First-principles data

Q: What does r2SCAN+DMFT at 600 K with no U on the anions and a fixed double counting, paramagnetic give for As<sub>2</sub>CaHoNi<sub>2</sub> [No. 194] (double counting: fixed, bands: r2scan, kelvin: 600) (remark: 4f levels left out; 4f moments left out)?
A: The paramagnet's gap by DMFT is 0.0 eV, the mass enhancement by DMFT is 1.20, the electronic heat capacity coefficient γ by DMFT, per formula unit is 4.5 mJ/(mol K²), the paramagnet's largest lasting local moment along one axis by DMFT is 0.00 μB and the largest instantaneous local moment along one axis by DMFT is 0.91 μB.

Task: estimate the r2SCAN+DMFT at 600 K with J = 0.88 eV and a fixed double counting, paramagnetic result for TiNiSi-type CoMnSi (j: 0.88, double counting: fixed, bands: r2scan, kelvin: 600).
Answer: paramagnet's gap by DMFT 0.0 eV, paramagnet's largest lasting local moment along one axis by DMFT 2.96 μB and largest instantaneous local moment along one axis by DMFT 3.26 μB

Q: What does PBEsol+DMFT at 600 K, paramagnetic give for A-site-ordered perovskite Cr<sub>4</sub>Cu<sub>3</sub>O<sub>12</sub>Y (double counting: following, bands: pbesol, kelvin: 600)?
A: The paramagnet's gap by DMFT is 0.0 eV, the paramagnet's largest lasting local moment along one axis by DMFT is 2.42 μB and the largest instantaneous local moment along one axis by DMFT is 2.72 μB.

Q: What does PBEsol+DMFT at 600 K with a fixed double counting, paramagnetic give for AlCo<sub>4</sub> [No. 87]?
A: The paramagnet's gap by DMFT is 0.0 eV, the mass enhancement by DMFT is 2.00, the electronic heat capacity coefficient γ by DMFT, per formula unit is 51.3 mJ/(mol K²), the largest instantaneous local moment along one axis by DMFT is 1.54 μB and the paramagnet's largest lasting local moment along one axis by DMFT is 0.61 μB.